Calculated properties

DFT-PBE run on ordered Zr0.5Ti0.5O2 [P2_1/m] finished: lattice constant a = 5.369 Å, lattice constant b = 3.459 Å, lattice constant c = 7.413 Å, density = 5.029 g/cm³, mean distance to the nearest neighbour = 1.977 Å, β of the conventional cell = 103.0 °; vs lab value: Zr0.5Ti0.5O2 (orthorhombic, Pbcn): density 5.06 g/cm³
optB88-vdW run on HfZr2TiN4 [Pmm2] finished: density of states within about 0.4 eV of the Fermi level = 0.379 states/eV per atom
RPBE run on KTlCr2F6 [Fm-3m] finished: largest spin moment on one atom = 3.772 μB
DFT-PBE run on (11-20) NiAgIn3 surface [P3m1], 9.3 Å film finished: work function = 4.2 eV
HSEsol run on Sc3SbAs2Se3Te6, 2D sheet (remark: doubtful) finished: ionization energy = 6.2 eV
DFT-PBEsol run on Rb2K2Al3GaH16 [C2/m] finished: hole mass (harmonic mean over directions) = 0.644 m_e
rev-vdW-DF2 run on TiPtS2Se2 [P-3m1], Sc substituting for Ti, 1 in 4 finished: density of states within about 0.4 eV of the Fermi level = 0.250 states/eV per atom
DFT (LDA) run on ordered Sn0.3Ge0.7 [Cm], neutral Ge vacancy (site 2 of 7), 30-atom cell finished: density of states within about 0.4 eV of the Fermi level = 0.246 states/eV per atom
GFN1-xTB (tight binding) run on ordered In0.5Ga0.5N [Pmc2_1] finished: volume = 15 Å³ per atom
LDA+SOC run on PdAu [R-3m] finished: calculated band gap = 0.0 eV
DFT-r2SCAN run on MoReS2Te2 [Imm2], N substituting for S (next to 2 Mo and 1 Re), 1 in 8 finished: lattice constant a = 7.053 Å, lattice constant b = 7.357 Å, lattice constant c = 10.19 Å, mean distance from the doped site to its 3 nearest neighbours = 1.989 Å, change in volume per atom = -0.703 %
rev-vdW-DF2 run on TaMo3S5Se3 [P3m1], In incorporated on the Mo sublattice (next to 6 S), 11.1% In finished: lattice constant a = 3.302 Å, lattice constant c = 24.87 Å, mean distance from the doped site to its 6 nearest neighbours = 2.644 Å, change in volume per atom = 2.130 %
SevenNet-l3i5 (machine-learned potential) run on cubic perovskite rubidium magnesium fluoride [Pm-3m], neutral Mg vacancy, 35-atom cell, from the pure elements finished: formation energy = 11.1 eV
PET-OMAD-S (machine-learned potential) run on Si2CGe [P3m1] finished: formation energy = 0.3 eV per atom
DFT-PBEsol run on Ta2NbN3 [P-62m] finished: density of states within about 0.4 eV of the Fermi level = 0.111 states/eV per atom
DFT-PBE run on (110) ordered Hf0.5Zr0.5N surface [P4/mmm], 6.8 Å film finished: density of states within about 0.2 eV of the Fermi level = 0.340 states/eV per atom
rev-vdW-DF2 run on Ge4SSe3 [Pmc21], sheet, 2 layers (remark: doubtful) finished: electron affinity = 3.8 eV
HSE06@PBE run on NaS2 (sodium tetrasulfide) [I-42d], (110) facet, 6.9 Å film finished: ionization energy = 6.0 eV
DFT (LDA) run on (010) ordered Hf0.5Zr0.5O2 surface [Pc], 15.7 Å film finished: calculated band gap = 3.6 eV
DFT-HSE06 run on (11-20) In2Ga2P3As surface [R3m], 6.1 Å film finished: electron affinity = 4.5 eV
DFT-PBE run on CSi7 [Pm] finished: mean distance from C to its 4 nearest neighbours = 2.032 Å
rev-vdW-DF2 run on C (carbon) [C2/m], neutral H interstitial, 36-atom cell finished: net spin moment of the cell = 1 μB, largest spin moment on one atom = 0.345 μB
PET-OMat-S (machine-learned potential) run on In2AlGaS6 [R3], neutral Al-on-In antisite defect (site 2 of 2), 30-atom cell, from the pure elements finished: formation energy = -1.2 eV
DFT-PBE run on SiO2 [C2] finished: lattice constant a = 7.659 Å, lattice constant b = 12.05 Å, lattice constant c = 4.957 Å